Simulation summary

compound  symmetry  case  functional  remark  result
Bi<sub>2</sub>O<sub>2</sub>Te(1 0 1) surface  I4/mmm  3.8 Å film  PBE+D3(BJ)  -  surface energy σ 0.69 J m⁻²
Ti<sub>2</sub>N<sub>2</sub>O(1 1 0) surface  Cmc2<sub>1</sub>  20.5 Å film  DFT-PBE  -  ionization energy 4.59 eV
ordered ZnS<sub>0.8</sub>Te<sub>0.2</sub>  Cm  point defect P<sub>S</sub> (site 2 of 4), 1 in 12  DFT-PBEsol  doubtful  net spin magnetization integrated over the cell 0.219 μ_B; highest spin moment of any atom 0.040 μ_B
ordered Hf<sub>0.5</sub>Zr<sub>0.5</sub>Si  P2<sub>1</sub>/m  -  optB88-vdW  -  density of states within about 0.2 eV of the Fermi energy 0.244 states/eV per atom
GaInCu<sub>2</sub>O<sub>4</sub>  Pmma  neutral point defect Va<sub>O</sub> (next to 1 Cu, 2 Ga and 1 In), 32-atom cell  DFT-r2SCAN  -  calculated largest gap near E<sub>F</sub> 1.208 eV; calculated occupied-unoccupied gap 1.208 eV
Al<sub>2</sub>IrMg  Fm-3m  -  DFT-PBE  -  unit cell dimension a 6.209 Å
ordered Cd<sub>0.5</sub>Hg<sub>0.5</sub>Te(11-20) surface  P3m1  11.7 Å film  PW91  -  ionization energy 5.18 eV
MnP-type CrP(0 0 1) surface  -  11.8 Å film  DFT-PBEsol  doubtful  mean nearest-neighbour distance 2.278 Å; slab thickness d between the centres of the outermost atoms 10.88 Å; minimum nearest-neighbour distance 2.256 Å
SnSi3  Cm  -  MACE-MPA-0 (machine-learned potential)  -  mean atomic volume 24.0 Å³ per atom
B2 HfCo  Pm-3m  (110) surface, 8.8 Å film  PET-OMat-S (machine-learned potential)  not the ground state  surface energy σ 1.51 J m⁻²
AlGa<sub>4</sub>AsP<sub>2</sub>Sb<sub>2</sub>  Cm  -  DFT-PBE  -  ρ 4.602 g/cm³; mean nearest-neighbour distance 2.455 Å; unit cell dimension a 13.68 Å; length of lattice vector b 4.126 Å; unit cell dimension c 10.09 Å; ∠(a, c) of the conventional cell 119.6 deg
LuLaO<sub>3</sub>  P3m1  -  DFT-PBE  -  mean atomic volume 14.7 Å³ per atom